DFT results

r2SCAN with HSE06 band edges predicts that C substituting for O in neodymium oxychloride (NdOCl) [P4/nmm] (remark: further charges may be stable) has a N_unpaired (q = +4) of 0.00, a N_unpaired (q = +3) of 1, a N_unpaired (q = +2) of 0.00, a N_unpaired (q = +1) of 1, a N_unpaired (q = 0) of 2 and a N_unpaired (q = -1) of 1.